| crystal | space group | method | formation energy per atom [eV atom⁻¹] |
|---|---|---|---|
| monoclinic Al1 P4 Si3 Tl1 | No. 8 | r2SCAN+rVV10 | -0.20 |
| tetragonal KPd5Pb3 intermetallic | No. 123 | r2SCAN | -0.23 |
| trigonal cesium lithium fluoride Cs4Li3F7 | No. 150 | r2SCAN | -2.95 |
| hexagonal praseodymium gold silicide PrAuSi | No. 194 | r2SCAN | -0.91 |
| trigonal lutetium copper scandium oxide LuCu2ScO4 | No. 164 | r2SCAN | -2.56 |
| orthorhombic lead tin fluoride PbSnF8 | No. 51 | r2SCAN+rVV10 | -2.39 |
| monoclinic cesium indium zirconium oxide CsInZr2O6 | No. 12 | r2SCAN+rVV10 | -2.96 |
| rhombohedral magnesium niobium boride MgNb2B5 | No. 166 | r2SCAN | -0.60 |
| monoclinic B8 Li3 N9 | No. 8 | r2SCAN+rVV10 | -1.20 |
| tetragonal sodium lithium sulfide NaLiS | No. 129 | r2SCAN | -1.40 |
| tetragonal ZrGa2Al intermetallic | No. 119 | r2SCAN | -0.53 |
| trigonal Be4 Se3 Te1 | No. 156 | vdW-DF-cx | -0.68 |